{"compound": "the gas-phase dissociation BCl3(SMe2)⁺ (in loosely held pieces) → BCl2(SMe2)⁺ + Cl", "method": "ωB97M-V//ωB97X-D3(BJ)", "remark": "not checked against measurements", "dissociation energy at 0 K [eV]": 1.39}